PBEsol predicts that a Sr-on-Y substitution in thortveitite-type yttrium disilicate (1 in every 6 substituted) has a theoretical largest spacing between adjacent energy levels near the Fermi level of 4.799 eV and a theoretical E_LUMO − E_HOMO of 0.000 eV. HSE06 gives hexagonal francium zinc arsenide FrZnAs (No. 187) a unit cell dimension a of 4.294 angstrom, a length of lattice vector c of 6.041 angstrom, a crystallographic density Dx of 6.255 g cm⁻³, an avg. NN distance rNN of 2.955 angstrom and a minimum distance between any two atoms of 2.479 angstrom. PET-OMat-S (machine-learned potential) gives an In-on-Hg substitution in fluorite-type mercuric fluoride (1 in every 16 substituted) a substitution energy of -3.83 eV. EV93 gives the (11-20) surface of rhombohedral Co-Pt-Ni compound Co4PtNi2 (No. 160) (film thickness 5.1 Å) an electronic DOS in a window of about ±0.2 eV centered on the Fermi energy of 1.179 states/eV per atom, a spin polarisation in the vicinity of the Fermi level of -70.61 % and a max. atomic spin moment ms of 1.994 μ_B.